We ran MACE-MPA-0 (machine-learned potential) on CuNi6Co [#123] (under uniaxial strain of -1.6% in the [001] direction) and found that its strain energy Es is 1.333 meV per atom and its axial stress under uniaxial loading (tensile positive) is -2.359 GPa. When α-Ga2O3 [#167] (under uniaxial strain of +0.75% in the [1-100] direction) is calculated with GFN1-xTB (tight binding), the strain energy Es is 0.212 meV per atom and the axial stress under uniaxial loading (tensile positive) is 0.908 GPa. When Rb2NaBiCl6 [P4/mmm] (+1% biaxial strain in the (001) plane) is calculated with PET-OMAD-S+D3(BJ) (machine-learned potential), the strain energy Es is 1.385 meV per atom and the average in-plane normal stress (+ tensile, − compressive) is 0.694 GPa. We ran PET-OMAD-S (machine-learned potential) on KSbO3 [#62] (-2.4% equibiaxial strain in (100)) (remark: doubtful) and found that its strain energy Es is 15.70 meV per atom and its average in-plane normal stress (+ tensile, − compressive) is -8.680 GPa. When MnP-type VAs ((010) in-plane biaxial strain of +3%, no out-of-plane cell relaxation) is calculated with MACE-MPA-0 (machine-learned potential), the strain energy Es is 24.28 meV per atom and the average in-plane normal stress (+ tensile, − compressive) is 7.648 GPa. When AlGaP2 [#160] (+2.4% equibiaxial strain in (0001)) is calculated with GFN1-xTB (tight binding), the strain energy Es is 11.41 meV per atom and the average in-plane normal stress (+ tensile, − compressive) is 3.335 GPa. When Nb2AsP [#8] (under uniaxial strain of +1% in the [100] direction) is calculated with PBE, the strain energy Es is 0.962 meV per atom and the axial stress under uniaxial loading (tensile positive) is 1.989 GPa. When Zn3CdMg2O6 [#47] (-1.6% equibiaxial strain in (001)) is calculated with PET-OMat-S (machine-learned potential), the strain energy Es is 4.958 meV per atom and the average in-plane normal stress (+ tensile, − compressive) is -4.685 GPa. When Al2SeS [#187] (-2.25% equibiaxial strain in (0001)) is calculated with PBE+D3(BJ), the strain energy Es is 9.372 meV per atom and the average in-plane normal stress (+ tensile, − compressive) is -3.005 GPa. We ran PET-OMAD-S (machine-learned potential) on GaCuS2 [#156] (-1% equibiaxial strain in (10-10)) and found that its strain energy Es is 1.293 meV per atom and its average in-plane normal stress (+ tensile, − compressive) is -1.168 GPa. We ran r2SCAN on In4Au [#68] (-1% equibiaxial strain in (010)) (remark: doubtful) and found that its strain energy Es is 0.922 meV per atom. When Ga8P3NAs4 [#160] (+0.75% equibiaxial strain in (0001)) is calculated with GFN1-xTB (tight binding), the strain energy Es is 1.036 meV per atom and the average in-plane normal stress (+ tensile, − compressive) is 0.971 GPa. When Zr4Ge3Sn [#156] (+2.4% equibiaxial strain in (0001)) is calculated with PET-OMat-S (machine-learned potential), the strain energy Es is 8.338 meV per atom and the average in-plane normal stress (+ tensile, − compressive) is 2.522 GPa. We ran Stillinger-Weber (force field) on ZnHgCdTe3 [#156] ((0001) in-plane biaxial strain of -3.6%, no out-of-plane cell relaxation) and found that its strain energy Es is 29.66 meV per atom and its average in-plane normal stress (+ tensile, − compressive) is -4.266 GPa. We ran PET-OMat-S (machine-learned potential) on Ti2Ni2AlSb [R3m] (+1.6% biaxial strain in the (0001) plane, other dimensions held) and found that its strain energy Es is 7.073 meV per atom and its average in-plane normal stress (+ tensile, − compressive) is 4.211 GPa. When NbTaY2O8 [#5] (under uniaxial strain of +1.5% in the [010] direction) is calculated with MACE-MPA-0 (machine-learned potential), the strain energy Es is 1.420 meV per atom and the axial stress under uniaxial loading (tensile positive) is 2.348 GPa.